{"formula": "aqueous cleavage of the Ga-N bond of [Ga(OH)3-NH2]⁻ (a cluster model of GaN in an alkali) by acid hydrolysis with H3O⁺", "case": "hydrolysis reaction, 3 additional explicit waters, etchant concentration 1 mol/L", "xc": "ωB97M-V/SMD//B3LYP-D4", "remark": "this method missed its lab check; the metal has fewer neighbors than in many solids, so may react far more easily than its film; the metal may hold too few waters; ωB97M-V's barriers on metals are below measured ones", "gas-phase electronic term ΔE‡_gas of the Gibbs energy of activation at 25 °C [kJ mol⁻¹]": 13.7, "implicit-solvent correction to the activation free energy at 25 °C [kJ mol⁻¹]": 32.2, "ΔZPE term of the free-energy barrier ΔG‡ at 25 °C [kJ mol⁻¹]": -6.5, "thermal enthalpy part of the Gibbs energy barrier at 25 °C [kJ mol⁻¹]": -0.3, "entropic component of the activation free energy (−TΔS, 25 °C) [kJ mol⁻¹]": -0.2}
{"formula": "hexagonal TaN", "sg": "P-6m2, No. 187", "case": "freestanding 1.88-nm-thick (0001)-oriented thin film, 13 atomic layers, Ta-terminated on both sides, T = 300 K, transport along [11-20]", "xc": "RPBE on rescaled r2SCAN geometries", "remark": "not checked against measurements; functionals differ widely on its moments", "ballistic conductance normalised to width [G₀/nm]": 8.90, "ballistic conductance per unit cross-sectional area [×10¹⁵ S/m²]": 0.364, "specific ballistic conductance (G/A) divided by its bulk value": 8.81, "σ/σ_bulk (same constant τ)": 7.66}
{"formula": "gas-phase ion-pair formation e⁻ + Co(NH2)(chd) → Co(chd)⁺ + NH2⁻ + e⁻", "case": "chd: 1,3-cyclohexadiene", "xc": "ωB97M-V//ωB97X-D3(BJ)", "remark": "not checked against measurements; a ground state's spin is unsure", "0 K thermochemical limit for the reaction [eV]": 8.47}
{"formula": "polar orthorhombic (Pca21) Hf0.5Zr0.5O2 with Ge on 6.25% of the cation sites", "case": "(111) film at 0% biaxial strain, one quasi-random Hf15Zr15Ge2O64 cell, uniform polarization reversal with the polar and spacer layers swapping roles", "xc": "DFT (PBEsol)", "remark": "the same calculation in r2SCAN+rVV10 missed its lab check; another path to the same state is lower; real films switch at far lower fields", "theoretical intrinsic coercivity from the steepest slope of the polarization-reversal path, forward [MV/cm]": 9.7, "intrinsic coercive field from the maximum slope of the switching path, backward [MV/cm]": 10.1}
{"formula": "step Al(CH3)(ad) + H(ad) → CH4(ad) + Al(ad) on the Mo (110) facet", "xc": "harmonic transition-state theory on r2SCAN+rVV10//rev-vdW-DF2", "remark": "the same calculation in rev-vdW-DF2 missed its lab check on barriers; only an estimate, as no saddle converged", "log10 of the forward rate constant in s⁻¹ at 200 °C, per site at unit coverages": -3.0, "log10 of the forward rate constant in s⁻¹ at 300 °C, per site at unit coverages": -0.5, "log10 of the forward rate constant in s⁻¹ at 400 °C, per site at unit coverages": 1.2, "log10 of the reverse reaction rate per site in s⁻¹ at unit coverages and 300 °C": 5.7}
{"formula": "non-crystalline In–Ga–Zn oxide with [In]:[Ga]:[Zn] = 1:4:1", "case": "Ga atom (bonded to 5 O; 3.45 Å from the defect) at an O vacancy (charge +2; the missing O was bonded to 1 In and 2 Ga; nearest metals In at 2.2 Å, Ga at 2.7 Å, Ga at 2.8 Å, In at 3.3 Å and Ga at 3.5 Å)", "xc": "DFT (r2SCAN)", "remark": "not checked against measurements; a learned potential made the glass; without the cell's charged background, about 0.2 eV higher per unit of positive charge; with the core hole its sign may differ", "Ga 1s binding energy shift in the initial-state approximation, relative to the Ga mean in the pristine film [eV]": -0.41, "initial-state Ga 1s core-level binding energy shift relative to the same atom in the defect-free structure [eV]": 0.07}
{"formula": "the gas-phase reaction cyclo[CH2CH2CH2CH2CH2] → cyclo[CH2CH2CH2CHCH] + H2", "xc": "transition-state theory on CCSD(T)//PBE0-D3(BJ) with Lindemann falloff", "remark": "the same calculation in ωB97M-V missed its lab check on main-group rates", "log10(k/s⁻¹) at 300 °C and 100 Pa N2": -29.6}
{"formula": "free-standing (010) slab of polar orthorhombic (Pca21) Hf0.5Zr0.5O2 with 6 cation layers", "case": "polarization along the c axis, alternating Hf/Zr layers, coverage of 3 H2O per 27 Å² on each surface", "xc": "r2SCAN+rVV10", "remark": "the same calculation in HSE06 missed its lab check; some molecules are loosely bound and turn easily; sensitive to the arrangement of H; the k-mesh can miss a band edge", "ionisation potential from the bulk valence band maximum averaged over the two faces [eV]": 6.33}